First-principles data

r²SCAN run on LaRhSbO₆ in #149 finished: crystal density = 6.14 g cm⁻³, energy above the lowest-energy combination of other phases = 41 meV/atom, cohesive energy of the solid = 5.22 eV per atom
r2SCAN+rVV10 run on BaCaZn in #129 finished: crystal density = 3.80 g cm⁻³, energy above the lowest-energy combination of other phases = 24 meV/atom, cohesive energy of the solid = 2.17 eV per atom, DOS at EF = 0.88 per eV per atom
r2SCAN+rVV10 run on ordered Hg₀.₂₅Zn₀.₇₅Te in #31 finished: crystal density = 6.36 g cm⁻³, energy above the lowest-energy combination of other phases = 9 meV/atom, cohesive energy of the solid = 2.39 eV per atom
r2SCAN+rVV10 run on Fe3Ge in Pm-3m finished: crystal density = 8.20 g cm⁻³, energy above the lowest-energy combination of other phases = -21 meV/atom, cohesive energy of the solid = 4.80 eV per atom, DOS at EF = 0.35 per eV per atom
r2SCAN+rVV10 run on Y2GeO5 in C2/c finished: crystal density = 4.95 g cm⁻³, energy above the lowest-energy combination of other phases = 16 meV/atom, cohesive energy of the solid = 6.60 eV per atom; vs lab value: Y2GeO5 (phase not stated): density 4.83 g/cm³
r2SCAN+rVV10 run on Ag₂CdSiSeS₃ in #31 finished: crystal density = 4.86 g cm⁻³, energy above the lowest-energy combination of other phases = 16 meV/atom, cohesive energy of the solid = 3.57 eV per atom
r²SCAN run on BaRu2Ge2 in Fddd finished: crystal density = 7.44 g cm⁻³, energy above the lowest-energy combination of other phases = -124 meV/atom, cohesive energy of the solid = 5.01 eV per atom, DOS at EF = 0.27 per eV per atom
r2SCAN+rVV10 run on ordered ZnSiAs₀.₅P₁.₅ in #5 finished: crystal density = 3.81 g cm⁻³, energy above the lowest-energy combination of other phases = 4 meV/atom, cohesive energy of the solid = 3.70 eV per atom